[r2SCAN+rVV10] amorphous phase of SrTiO3, reaction Ti-O + HF → Ti-F + H-O of one molecule with one Ti-O bond, at one 1.84 Å bond picked for a low product, with the attacked Ti bonded to 5 O, and the leaving O to 1 Ti and 4 Sr at angles of 89°, 95°, 105° and 159° to the bond, in the product (remark: a learned potential made the glass; other bonds change too; the molecule falls apart with no barrier; the attacked bond doesn't fully break): attacked-Ti Bader charge = 2.29 e, q_Bader(leaving O) = -1.38 e, QTAIM charge of the molecule's F atom = -0.84 e, Bader charge of the transferred hydrogen = 0.59 e